Simulation summary

Formula  System  Method  Remark  Result
Ge-H bond cleavage in Ge(SiH3)2(OH)-H (SiGe cluster model) by aqueous HF  microsolvated by 3 extra waters, 1 mol/L etchant, associative route  ωB97M-V/C-PCM//B3LYP-D4  this method missed its lab check; ωB97M-V's barriers for Ge and SiGe are far above those from measured etch rates  Gibbs energy barrier at 25 °C (largest rise from the reactants or any minimum reached first) 133.0 kJ/mol; log10 of the Eyring rate per bond in s⁻¹ (25 °C, 1 mol/L of etchant) -10.5
diamond cubic Si  substitutional N paired with substitutional Ge (N_Si–Ge_Si), lowest-energy structure taken separately for each charge  hybrid DFT (HSE06)  -  relaxation volume (charge -1, Fermi level at the valence band top) -20.1 Å³; relaxation volume (charge -1, Fermi level at the conduction band bottom) -17.2 Å³; slope of the formation energy with tensile biaxial strain in the (001) plane (charge -1, Fermi level at the valence band top) 154 meV/%; slope of the formation energy with tensile strain under uniaxial stress along [110] (charge -1, Fermi level at the valence band top, minimum over orientations) -3 meV/%; slope of the formation energy with tensile strain under uniaxial stress along [110] (charge -1, Fermi level at the valence band top, maximum over orientations) 147 meV/%